MACE-MPA-0 (machine-learned potential) run on NiAl₃ (Cmmm), Cd(Al) center (next to 10 Al and 2 Ni), 1 in 24 finished: substitution energy = 1.0 eV